Calculated properties

Crystal	Case	Method	Remark	Vertical photoionization energy (hole release from charge +1) [eV]
monoclinic HfO₂	silver atom occupying a hafnium lattice site (Ag_{Hf}), net spin 0 μB at charge +1 and 1 μB at charge 0	r²SCAN	one charge is never the lowest (negative U); the host also self-traps holes; such energies were too low in their lab check	2.33